Calculated properties

Calculations on B2 N1 P1 (No. 164) with r2SCAN+rVV10 yield a volume of 7.7 Å³ per atom.